First-principles data

Q: What does RPA@PBEsol give for VMnNiGa [F-43m] (remark: doubtful: it includes the strain energy of another functional's geometry)?
A: The mixing energy relative to VMn$_2$Ga and VNi$_2$Ga in the Fm$\bar{3}$m structure is 19.79 meV/atom.